Relaxed structures from a DFT study of interstitial O near the interface of SiO2 on GaN(1-100)

They can include metastable forms and reference structures, such as a clean host or a free molecule. Learned potentials proposed many of the starting structures, and made any amorphous part.

A periodic cell (Ga80H4N80O71Si35, charge +1, net moment 1 μB), relaxed in r2SCAN:
270
Lattice="12.7344 0 0 0 10.3688 0 -0.7418 0.9081 25.2844" pbc="T T T"
N 10.909 4.74 0.398
Ga 1.47 8.058 0.492
Ga 10.922 2.77 0.569
N 4.59 4.862 0.64
Ga 7.72 8.043 0.603
Ga 10.96 7.959 0.582
N 10.869 9.916 0.625
N 1.496 10.054 0.559
Ga 1.433 2.821 0.665
N 7.73 4.637 0.702
N 1.426 4.765 0.657
Ga 4.611 2.907 0.808
Ga 4.58 8.085 0.79
N 4.643 10.039 0.81
Ga 7.743 2.731 0.943
N 7.711 10.011 0.877
Ga 12.547 0.279 1.428
Ga 12.503 5.438 1.434
N 12.635 7.388 1.426
N 12.531 2.216 1.544
Ga 9.361 5.389 1.537
N 9.32 7.34 1.517
Ga 2.986 5.502 1.594
Ga 3.004 0.301 1.672
Ga 9.357 0.266 1.678
N 9.428 2.199 1.712
N 2.996 2.251 1.686
Ga 6.19 5.451 1.653
N 2.947 7.447 1.657
N 6.185 7.396 1.68
Ga 6.167 0.287 1.826
N 6.13 2.227 1.841
Ga -0.008 8.099 3.185
N 12.52 4.766 3.326
Ga 9.225 8.091 3.304
N 12.582 10.039 3.324
Ga 12.531 2.796 3.394
N 2.974 4.834 3.443
N 9.38 4.782 3.431
Ga 9.38 2.81 3.52
Ga 2.98 2.877 3.501
N 6.173 4.83 3.504
Ga 2.988 8.046 3.482
Ga 6.169 8.017 3.521
N 2.984 10 3.492
N 9.312 10.019 3.493
Ga 6.158 2.881 3.611
N 6.153 9.966 3.607
N 11.005 7.695 3.838
Ga 1.334 5.446 4.324
Ga 10.973 0.172 4.354
Ga 1.378 0.277 4.362
N 1.374 2.223 4.391
N 10.976 2.155 4.427
Ga 10.989 5.197 4.441
Ga 7.802 5.437 4.399
Ga 4.557 5.453 4.407
N 1.368 7.404 4.375
N 4.558 7.4 4.433
N 7.8 7.39 4.422
Ga 4.55 0.268 4.457
Ga 7.755 0.266 4.463
N 4.546 2.222 4.465
N 7.778 2.216 4.465
N 11.182 6.999 4.983
Ga 1.359 2.835 6.225
N 1.343 4.816 6.197
N 4.549 4.803 6.249
N 7.758 4.794 6.248
Ga 1.395 8.029 6.196
N 10.942 9.922 6.248
N 1.352 9.96 6.213
Ga 10.927 2.736 6.283
Ga 4.549 2.847 6.283
Ga 7.759 2.837 6.289
N 10.915 4.671 6.317
Ga 4.541 8.026 6.274
Ga 7.748 8.01 6.276
N 4.535 9.975 6.279
N 7.749 9.958 6.282
Ga 10.854 8.021 6.482
N -0.203 2.161 7.187
N 2.941 2.198 7.156
N 6.155 2.197 7.181
N 9.331 2.16 7.22
Ga 12.503 5.329 7.175
Ga 2.945 5.431 7.152
Ga 6.155 5.427 7.17
Ga 9.332 5.389 7.211
N 2.915 7.387 7.204
N 6.134 7.379 7.183
Ga -0.204 10.586 7.182
Ga 2.942 10.611 7.176
Ga 6.14 10.607 7.181
Ga 9.331 10.589 7.195
N 9.293 7.347 7.303
O -0.172 7.368 7.344
Ga -0.233 2.819 9.015
Ga 2.952 2.831 8.986
Ga 6.154 2.835 9.015
N -0.227 4.794 9.022
N 2.942 4.791 8.982
N 6.158 4.788 9.009
N 9.332 4.765 9.048
Ga 6.127 8.01 9.033
N -0.215 9.944 9.015
N 2.942 9.967 9.002
N 6.133 9.96 9.001
N 9.337 9.962 9.029
Ga 9.326 2.817 9.061
Ga 2.946 8.025 9.076
Ga 9.317 8.014 9.103
Ga -0.171 8.032 9.228
N 1.362 2.171 9.884
N 4.552 2.178 9.882
Ga 1.372 5.439 9.944
Ga 4.547 5.433 9.898
N 7.72 7.344 9.929
Ga 4.54 10.588 9.932
Ga 7.715 10.62 9.915
Ga 10.928 10.603 9.949
N 7.723 2.203 9.984
N 10.926 2.189 9.968
Ga 7.744 5.391 9.982
Ga 10.911 5.392 9.993
N 4.531 7.384 9.996
N 10.94 7.352 9.997
Ga 1.378 10.581 9.969
N 1.41 7.385 10.124
Ga 4.539 2.837 11.688
Ga 1.366 2.859 11.669
N 1.348 4.819 11.745
N 4.546 4.795 11.698
Ga 7.743 8.027 11.707
N 4.517 9.948 11.748
N 7.705 9.971 11.709
Ga 10.929 2.837 11.816
N 7.768 4.763 11.835
N 10.896 4.783 11.834
Ga 10.941 7.993 11.836
N 1.371 9.92 11.783
N 10.935 9.94 11.757
Ga 7.696 2.823 11.853
Ga 4.559 8.014 11.875
Ga 1.414 8.005 12.085
N 2.939 2.214 12.542
N -0.174 2.134 12.634
Ga 9.309 10.574 12.634
N 6.07 2.131 12.745
N 9.324 2.137 12.674
Ga 2.973 5.398 12.686
Ga 6.127 5.368 12.69
N 6.223 7.322 12.653
N 9.302 7.409 12.689
Ga -0.214 10.537 12.729
Ga 6.115 10.539 12.703
Ga 2.949 10.607 12.747
Ga -0.225 5.356 12.789
Ga 9.327 5.426 12.844
N -0.253 7.309 12.942
N 3.086 7.354 13.135
H 9.355 2.413 13.659
Si 2.88 2.845 14.192
O 2.87 4.432 14.183
O 5.958 4.399 14.213
O 6.077 9.528 14.223
O 9.147 9.764 14.226
H 2.865 10.261 14.219
Si 0.023 2.744 14.273
O -0.193 4.326 14.284
Si 6.352 7.955 14.303
Si 9.203 8.168 14.303
O -0.23 9.6 14.298
Si 5.737 2.824 14.356
O 9.483 5.015 14.606
Si 12.143 8.062 14.556
O 1.494 2.273 14.801
O 4.257 2.329 14.847
Si 3.616 7.467 14.926
O 7.813 7.585 14.928
O 5.193 7.062 14.989
O 10.596 7.745 14.977
O 11.627 1.908 15.066
O 6.667 2.135 15.442
O 3.664 8.914 15.693
O 0.166 7.357 15.781
O 2.834 6.433 15.879
Si 9.371 4.699 16.182
O 7.909 4.12 16.51
Si 11.369 2.277 16.619
O 10.4 3.538 16.633
Si 7.274 2.689 16.832
O 8.249 1.46 17.136
O 9.616 5.883 17.249
O 0.052 2.686 17.261
Si 3.901 9.173 17.298
O 10.778 1.019 17.433
Si 0.103 7.591 17.401
Si 2.789 6.417 17.516
O 0.405 9.176 17.557
O 2.804 10.308 17.669
O 1.249 6.598 17.975
O 3.646 7.715 17.979
O 5.307 9.641 17.979
O 6.3 2.954 18.074
Si 9.354 1.072 18.205
O 3.427 5.1 18.193
O 11.48 7.308 18.205
Si 1.437 9.99 18.483
Si 10.122 6.543 18.63
Si 0.434 2.496 18.82
O 9.029 10.022 18.822
O 0.811 0.957 19.098
O 1.645 3.459 19.131
O 8.939 7.507 19.151
O 9.389 2.253 19.316
O 4.155 2.796 19.395
Si 3.107 4.014 19.364
Si 5.743 2.558 19.528
Si 5.648 9.85 19.581
O 11.934 2.944 19.74
O 1.829 8.972 19.651
O 6.068 1.018 19.841
O 10.442 5.593 19.925
Si 8.554 8.894 19.855
O 6.939 8.971 20.049
Si 10.579 2.403 20.41
O 4.319 9.557 20.478
O 6.386 3.425 20.746
O 3.134 4.658 20.837
Si 2.928 8.775 20.799
O 10.872 0.916 20.934
O 3.297 7.228 20.913
O 8.162 5.344 21.146
O 5.476 5.837 21.227
O 9.423 9.09 21.23
Si 9.76 5.078 21.31
O 10.076 3.496 21.481
Si 6.689 4.801 21.535
Si 3.877 5.887 21.532
O 12.078 9.019 21.728
Si 10.717 9.918 21.775
O 2.1 9.221 22.1
O 10.345 5.762 22.694
Si 0.612 9.331 22.722
O 3.485 5.805 23.117
O 0.337 10.912 23.08
O 6.707 4.696 23.163
O 10.556 10.443 23.296
O 2.659 0.931 23.817
O 8.233 11.08 23.803
O 8.272 6.638 23.944
O 5.45 11.124 23.861
Si 9.88 6.49 24.069
O 5.637 6.835 24.14
O 0.597 8.434 24.062
Si 1.124 1.325 24.221
Si 6.908 5.869 24.245
Si 9.769 1.066 24.257
O 10.12 2.629 24.35
O 0.812 2.887 24.345
O 10.451 7.952 24.303
Si 4.045 6.641 24.366
H 6.947 8.801 24.376
Si 6.882 1.212 24.521
Si 4.054 1.341 24.483
O 4.101 2.936 24.548
O 3.486 8.125 24.515
O 6.99 2.781 24.663
H 0.721 6.014 24.975

A periodic cell (Ga80H4N80O71Si35), relaxed in r2SCAN:
270
Lattice="12.7344 0 0 0 10.3688 0 -0.7418 0.9081 25.2844" pbc="T T T"
N 10.904 4.695 0.399
Ga 10.917 2.723 0.584
N 4.589 4.838 0.612
Ga 10.944 7.928 0.626
Ga 1.407 8.034 0.589
N 10.862 9.883 0.635
N 1.476 10.025 0.589
Ga 1.415 2.787 0.675
N 7.72 4.6 0.682
N 1.407 4.739 0.655
Ga 7.75 8.011 0.661
Ga 4.607 2.881 0.79
Ga 4.577 8.059 0.767
N 4.638 10.013 0.812
Ga 7.743 2.692 0.939
N 7.71 9.98 0.889
Ga 12.531 0.227 1.485
Ga 9.344 5.354 1.524
Ga 12.492 5.414 1.454
N 12.522 2.177 1.564
Ga 6.183 5.422 1.64
Ga 2.984 5.473 1.574
N 9.347 7.302 1.593
N 2.952 7.414 1.622
N 12.557 7.365 1.56
Ga 9.358 0.204 1.714
Ga 3 0.278 1.678
N 9.417 2.147 1.716
N 2.995 2.227 1.669
N 6.179 7.366 1.663
Ga 6.162 0.262 1.827
N 6.122 2.2 1.826
N 12.511 4.773 3.335
Ga 12.519 2.81 3.405
N 2.991 4.796 3.411
N 9.347 4.763 3.396
Ga 2.991 8.02 3.439
Ga 9.349 7.96 3.427
Ga 12.546 7.987 3.396
N 12.535 9.953 3.365
Ga 2.979 2.843 3.49
Ga 9.379 2.813 3.511
N 6.163 4.796 3.482
Ga 6.18 7.995 3.503
N 9.358 9.918 3.517
N 2.982 9.977 3.486
Ga 6.158 2.848 3.601
N 6.161 9.944 3.602
Ga 1.372 5.413 4.31
Ga 10.942 5.402 4.323
N 1.416 7.361 4.3
N 10.949 7.355 4.34
Ga 1.359 0.234 4.357
Ga 10.973 0.208 4.37
N 1.366 2.185 4.364
N 7.784 2.183 4.446
N 10.968 2.157 4.396
Ga 4.557 5.437 4.39
Ga 7.776 5.416 4.381
N 4.567 7.384 4.401
N 7.778 7.362 4.414
Ga 4.551 0.245 4.451
Ga 7.78 0.223 4.451
N 4.546 2.198 4.453
Ga 1.464 8.01 6.12
Ga 1.375 2.799 6.207
Ga 10.928 2.781 6.226
N 1.393 4.745 6.157
N 10.891 4.722 6.16
N 4.561 4.793 6.232
N 7.759 4.788 6.228
Ga 4.58 8.018 6.247
Ga 10.888 8.03 6.166
N 1.365 9.953 6.209
N 10.944 9.968 6.233
Ga 4.552 2.842 6.27
Ga 7.765 2.834 6.269
Ga 7.762 8.009 6.256
N 4.551 9.97 6.27
N 7.761 9.96 6.278
N 12.524 7.206 6.722
Ga 12.503 5.302 7.058
Ga 2.947 5.444 7.126
Ga 6.162 5.431 7.147
Ga 9.357 5.417 7.146
N 2.955 2.186 7.153
N 6.162 2.202 7.166
N 9.346 2.189 7.196
N 12.52 2.17 7.162
N 3.001 7.393 7.163
N 6.165 7.381 7.169
N 9.368 7.376 7.17
Ga -0.202 10.569 7.189
Ga 2.948 10.599 7.167
Ga 6.15 10.615 7.162
Ga 9.354 10.609 7.173
O 0.484 7.404 8.009
Ga -0.236 2.849 8.986
Ga 2.948 2.869 8.966
Ga 6.154 2.855 8.993
Ga 9.329 2.859 9.027
N -0.239 4.814 8.959
N 2.93 4.831 8.97
N 6.159 4.809 8.993
N 9.345 4.81 8.999
Ga 6.135 8.029 9.008
Ga 9.37 8.038 9.005
N 2.93 9.98 9.002
N 6.134 9.981 8.989
N 9.345 9.99 9.01
Ga 2.915 8.03 9.054
N -0.228 10.043 9.075
Ga -0.159 8.177 9.507
N 1.365 2.219 9.875
N 4.549 2.204 9.865
Ga 7.757 5.429 9.937
Ga 1.339 5.513 9.907
Ga 4.542 5.467 9.871
N 7.76 7.382 9.876
Ga 4.534 10.607 9.91
Ga 7.721 10.642 9.887
N 7.729 2.23 9.958
N 10.914 2.245 9.963
Ga 10.928 5.434 9.952
N 4.54 7.414 9.977
N 10.916 7.394 10.037
Ga 1.392 10.638 9.986
Ga 10.906 10.669 9.958
N 1.475 7.439 10.297
Ga 1.361 2.906 11.652
Ga 4.536 2.872 11.662
N 4.543 4.831 11.678
N 1.333 4.856 11.723
Ga 7.754 8.056 11.665
N 4.511 9.981 11.734
N 7.707 10.002 11.691
Ga 7.696 2.858 11.818
Ga 10.924 2.887 11.802
N 7.772 4.8 11.8
N 10.893 4.832 11.816
Ga 4.557 8.046 11.849
N 1.371 9.978 11.818
N 10.924 9.982 11.77
Ga 10.91 8.03 11.867
Ga 1.447 8.056 12.161
N 2.939 2.262 12.532
N -0.18 2.181 12.627
N 6.23 7.357 12.63
Ga 9.297 10.616 12.631
N 6.07 2.163 12.72
N 9.317 2.18 12.662
Ga 2.961 5.44 12.651
Ga 6.129 5.402 12.654
N 9.28 7.442 12.707
Ga -0.223 10.582 12.74
Ga 6.112 10.567 12.676
Ga -0.228 5.402 12.773
Ga 9.321 5.458 12.828
Ga 2.958 10.656 12.75
N -0.264 7.353 12.969
N 3.102 7.39 13.163
H 9.337 2.466 13.643
Si 2.886 2.901 14.174
O 5.99 4.434 14.187
O 2.874 4.487 14.162
O 6.066 9.558 14.202
O 9.129 9.806 14.227
H 2.921 10.32 14.228
Si 0.024 2.793 14.259
Si 5.75 2.862 14.327
O -0.209 4.373 14.278
Si 6.349 7.986 14.281
Si 9.184 8.211 14.309
O -0.247 9.642 14.317
O 9.45 5.028 14.599
Si 12.123 8.102 14.569
O 1.498 2.335 14.793
O 4.265 2.393 14.835
Si 3.628 7.483 14.928
O 7.798 7.628 14.941
O 5.206 7.086 14.985
O 10.574 7.791 14.996
O 11.639 1.94 15.056
O 6.681 2.161 15.41
O 3.672 8.925 15.713
O 0.145 7.393 15.797
O 2.84 6.454 15.888
Si 9.355 4.71 16.174
O 7.898 4.132 16.538
Si 11.361 2.292 16.605
O 10.38 3.542 16.621
Si 7.265 2.69 16.816
O 8.239 1.462 17.13
O 9.619 5.889 17.245
O 0.035 2.706 17.266
Si 3.892 9.179 17.315
O 10.771 1.026 17.413
Si 0.09 7.608 17.415
Si 2.778 6.43 17.519
O 0.394 9.189 17.594
O 2.796 10.316 17.686
O 6.27 2.922 18.049
O 1.237 6.608 17.978
O 3.626 7.726 18.001
O 5.292 9.64 18.013
Si 9.349 1.063 18.192
O 3.416 5.108 18.19
O 11.469 7.317 18.224
Si 1.433 10.007 18.507
Si 10.112 6.541 18.634
Si 0.419 2.515 18.822
O 9.025 10.007 18.798
O 0.811 0.982 19.104
O 1.621 3.491 19.135
O 8.922 7.496 19.155
O 9.385 2.223 19.324
O 4.128 2.782 19.363
Si 3.097 4.015 19.353
Si 5.717 2.55 19.51
Si 5.629 9.846 19.615
O 11.917 2.946 19.746
O 1.819 9.009 19.692
Si 8.549 8.893 19.85
O 6.037 1.018 19.865
O 10.434 5.584 19.925
O 6.937 8.98 20.063
Si 10.573 2.383 20.419
O 4.309 9.541 20.527
O 6.364 3.438 20.708
O 3.155 4.638 20.833
Si 2.911 8.757 20.834
O 10.891 0.9 20.942
O 3.281 7.205 20.881
O 8.161 5.331 21.145
O 5.481 5.848 21.212
O 9.424 9.089 21.217
Si 9.76 5.067 21.315
O 10.065 3.481 21.482
Si 6.682 4.796 21.521
Si 3.882 5.881 21.519
O 12.066 8.978 21.762
Si 10.72 9.901 21.785
O 2.074 9.129 22.154
O 10.359 5.75 22.692
Si 0.588 9.277 22.782
O 6.689 4.664 23.144
O 3.487 5.795 23.098
O 0.328 10.866 23.103
O 10.546 10.418 23.302
O 2.644 0.894 23.832
O 8.227 11.045 23.809
O 8.278 6.582 23.925
O 5.444 11.079 23.872
Si 9.885 6.454 24.084
O 5.646 6.814 24.113
O 0.546 8.412 24.143
Si 1.108 1.283 24.249
Si 6.905 5.834 24.233
Si 9.76 1.032 24.275
Si 4.055 6.626 24.349
O 10.439 7.919 24.342
O 10.109 2.596 24.353
O 0.795 2.846 24.354
H 7.05 8.734 24.436
Si 6.877 1.172 24.532
Si 4.046 1.308 24.487
O 4.093 2.903 24.53
O 3.507 8.113 24.479
O 6.974 2.745 24.655
H 0.695 5.985 24.972

A periodic cell (Ga80H4N80O71Si35), relaxed in r2SCAN:
270
Lattice="12.7344 0 0 0 10.3688 0 -0.7418 0.9081 25.2844" pbc="T T T"
N 10.89 4.693 0.398
Ga 10.904 2.72 0.581
N 4.573 4.832 0.615
Ga 10.925 7.923 0.618
Ga 1.391 8.031 0.587
Ga 7.714 8.008 0.639
N 10.849 9.879 0.632
N 1.464 10.022 0.588
Ga 1.403 2.783 0.676
N 7.703 4.595 0.679
N 1.396 4.735 0.653
Ga 4.593 2.876 0.794
Ga 4.551 8.054 0.775
N 4.622 10.008 0.812
Ga 7.728 2.688 0.936
N 7.693 9.977 0.885
Ga 12.519 0.224 1.483
Ga 9.326 5.35 1.517
Ga 12.48 5.411 1.45
N 12.51 2.174 1.562
Ga 6.167 5.417 1.641
Ga 2.969 5.469 1.577
N 9.31 7.299 1.554
N 2.926 7.41 1.64
N 12.544 7.362 1.551
Ga 9.342 0.203 1.706
Ga 2.986 0.272 1.681
N 9.404 2.144 1.711
N 2.982 2.222 1.673
N 6.152 7.362 1.665
Ga 6.147 0.256 1.828
N 6.11 2.195 1.827
N 12.506 4.77 3.331
Ga 12.51 2.807 3.404
N 2.981 4.795 3.413
N 9.332 4.756 3.388
Ga 9.302 7.961 3.383
Ga 12.523 7.984 3.385
N 12.527 9.95 3.362
Ga 2.969 2.841 3.493
Ga 9.368 2.808 3.507
N 6.15 4.792 3.483
Ga 2.955 8.014 3.461
Ga 6.147 7.99 3.506
N 9.341 9.918 3.508
N 2.969 9.97 3.491
Ga 6.148 2.843 3.602
N 6.145 9.94 3.603
N 10.896 7.345 4.25
Ga 1.362 5.409 4.315
Ga 10.93 5.4 4.308
N 1.374 7.362 4.346
Ga 1.349 0.232 4.358
Ga 7.768 0.22 4.447
Ga 10.962 0.206 4.362
N 1.357 2.18 4.363
N 7.775 2.179 4.444
N 10.96 2.157 4.394
Ga 4.547 5.433 4.394
Ga 7.766 5.413 4.379
N 4.534 7.38 4.421
N 7.748 7.358 4.398
Ga 4.539 0.24 4.456
N 4.536 2.194 4.457
Ga 10.863 8 6.072
Ga 1.378 2.785 6.207
Ga 10.933 2.788 6.225
N 1.411 4.725 6.152
N 10.909 4.735 6.158
N 4.565 4.796 6.237
N 7.765 4.781 6.225
Ga 1.442 8.037 6.164
Ga 7.741 8.005 6.243
N 10.954 9.94 6.214
N 1.377 9.976 6.22
Ga 4.558 2.841 6.272
Ga 7.773 2.828 6.268
Ga 4.549 8.013 6.268
N 4.549 9.963 6.278
N 7.761 9.958 6.274
N -0.196 7.21 6.659
Ga -0.206 5.308 7.05
Ga 2.951 5.426 7.131
Ga 6.173 5.427 7.148
Ga 9.367 5.426 7.142
N 9.343 7.376 7.125
N 2.963 2.188 7.158
N 6.168 2.199 7.166
N 9.357 2.18 7.191
N 12.521 2.164 7.162
N 2.944 7.386 7.215
N 6.143 7.378 7.172
Ga -0.21 10.561 7.189
Ga 2.959 10.61 7.177
Ga 6.158 10.611 7.164
Ga 9.368 10.591 7.165
O 11.927 7.406 7.978
Ga -0.215 2.846 8.985
Ga 2.974 2.86 8.971
Ga 6.18 2.851 8.994
Ga 9.357 2.859 9.023
N -0.204 4.814 8.955
N 2.962 4.819 8.975
N 6.185 4.806 8.995
N 9.379 4.814 8.996
Ga 6.166 8.026 9.012
Ga 9.434 8.017 8.986
N 2.962 9.986 9.012
N 6.161 9.978 8.991
N 9.381 9.978 9.004
Ga 2.963 8.044 9.079
N -0.181 10.037 9.077
Ga -0.171 8.163 9.492
N 1.388 2.221 9.879
N 4.577 2.202 9.869
Ga 7.789 5.432 9.934
Ga 1.369 5.473 9.911
Ga 4.572 5.46 9.875
N 7.791 7.383 9.869
Ga 4.568 10.609 9.915
Ga 7.758 10.632 9.884
N 7.757 2.225 9.954
N 10.94 2.236 9.963
Ga 10.958 5.463 9.957
N 4.565 7.41 9.989
Ga 1.417 10.643 9.987
Ga 10.936 10.654 9.963
N 1.457 7.418 10.19
N 10.9 7.404 10.161
Ga 1.383 2.905 11.657
Ga 4.559 2.868 11.665
N 4.567 4.827 11.681
N 1.356 4.861 11.731
Ga 7.784 8.052 11.663
N 4.536 9.979 11.737
N 7.733 10.001 11.692
Ga 7.72 2.859 11.812
Ga 10.946 2.882 11.801
N 7.795 4.801 11.797
N 10.915 4.822 11.821
N 1.391 9.96 11.809
N 10.944 9.995 11.791
Ga 4.586 8.045 11.859
Ga 10.91 8.046 11.929
Ga 1.445 8.041 12.128
N 2.961 2.255 12.533
N -0.152 2.179 12.63
N 6.255 7.356 12.636
Ga 9.314 10.622 12.646
N 6.095 2.162 12.718
N 9.336 2.185 12.666
Ga 2.988 5.434 12.655
Ga 6.156 5.402 12.654
N 9.279 7.442 12.749
Ga -0.198 10.58 12.746
Ga 2.979 10.646 12.747
Ga 6.139 10.566 12.676
Ga -0.216 5.398 12.78
Ga 9.343 5.458 12.831
N -0.241 7.349 12.985
N 3.109 7.387 13.142
H 9.353 2.481 13.644
Si 2.909 2.893 14.177
O 6.01 4.434 14.187
O 2.897 4.48 14.164
O 6.075 9.559 14.203
O 9.132 9.813 14.243
H 2.929 10.317 14.225
Si 0.047 2.788 14.263
Si 5.774 2.862 14.323
O -0.184 4.368 14.285
Si 6.362 7.988 14.289
Si 9.187 8.217 14.339
O -0.215 9.64 14.324
O 9.456 5.022 14.604
Si 12.145 8.104 14.583
O 1.522 2.329 14.798
O 4.291 2.387 14.834
Si 3.629 7.485 14.919
O 5.206 7.087 14.975
O 7.8 7.641 14.977
O 10.591 7.808 15.009
O 11.659 1.932 15.053
O 6.709 2.164 15.404
O 3.674 8.926 15.706
O 0.155 7.389 15.814
O 2.839 6.458 15.879
Si 9.366 4.704 16.178
Si 11.368 2.278 16.601
O 10.386 3.528 16.614
O 7.91 4.132 16.558
Si 7.271 2.689 16.82
O 8.231 1.453 17.144
O 9.645 5.882 17.246
O 0.038 2.691 17.269
Si 3.896 9.178 17.309
O 10.769 1.013 17.402
Si 0.096 7.608 17.43
Si 2.784 6.429 17.512
O 0.393 9.192 17.602
O 2.799 10.313 17.681
O 6.258 2.921 18.039
O 1.248 6.61 17.986
O 3.637 7.723 17.992
O 5.294 9.641 18.008
Si 9.354 1.054 18.191
O 3.423 5.105 18.178
O 11.479 7.317 18.243
Si 1.44 10.008 18.509
Si 10.121 6.536 18.639
Si 0.424 2.513 18.826
O 9.037 9.997 18.8
O 0.827 0.984 19.113
O 1.618 3.502 19.126
O 8.923 7.487 19.153
O 9.395 2.218 19.32
Si 3.097 4.016 19.345
O 4.122 2.778 19.361
Si 5.712 2.549 19.503
Si 5.631 9.846 19.61
O 1.827 9.005 19.688
O 11.923 2.941 19.752
Si 8.551 8.884 19.847
O 6.04 1.018 19.859
O 10.437 5.578 19.931
O 6.939 8.978 20.056
Si 10.576 2.377 20.42
O 4.313 9.544 20.525
O 6.358 3.438 20.701
O 3.155 4.642 20.823
Si 2.914 8.761 20.836
O 10.89 0.892 20.942
O 3.285 7.209 20.888
O 8.158 5.324 21.139
O 5.479 5.848 21.216
O 9.422 9.079 21.217
Si 9.755 5.059 21.316
O 10.062 3.473 21.482
Si 6.678 4.793 21.518
Si 3.879 5.88 21.52
O 12.063 8.973 21.762
Si 10.716 9.894 21.786
O 2.072 9.137 22.151
O 10.345 5.741 22.696
Si 0.585 9.276 22.78
O 6.689 4.66 23.141
O 3.474 5.788 23.097
O 0.317 10.863 23.103
O 10.534 10.414 23.3
O 2.631 0.892 23.831
O 8.214 11.041 23.809
O 8.263 6.587 23.929
O 5.428 11.079 23.868
Si 9.871 6.451 24.083
O 5.628 6.804 24.111
O 0.545 8.41 24.14
Si 1.095 1.282 24.249
Si 6.892 5.831 24.231
Si 9.748 1.029 24.272
O 10.433 7.915 24.334
O 10.098 2.592 24.35
O 0.783 2.845 24.354
Si 4.037 6.617 24.352
H 6.976 8.748 24.412
Si 6.862 1.17 24.529
Si 4.032 1.305 24.488
O 4.078 2.9 24.533
O 3.484 8.102 24.49
O 6.96 2.742 24.651
H 0.687 5.98 24.971
